Computed values

Calculations on the bcc Mo Σ19 (116)[1-10] symmetric tilt grain boundary containing Ti (1 solute atom per 0.61 nm²) with RPBE (remark: the same calculation in r2SCAN missed its lab check) yield an E_seg at the most favorable segregation site, relative to a substitutional site in bulk Mo (negative if bound) of -0.11 eV.